Computed values

| formula | symmetry | system | method | result |
|---|---|---|---|---|
| PbHgF3 | R3c | on the lattice of CaHgF3 | DFT-PBEsol | DOS within ~0.2 eV of EF 0.467 states/eV per atom |
| orthorhombic RbFeO2 | Pna21, no. 33 | - | PBE+U | magnetic moment per atom 0.00 μB per atom |